Calculated properties

[EAM (force field)] L12 Ag₃Au (No. 221): mixing energy relative to Au and Ag in the Fm3̄m structure = 10.36 meV/atom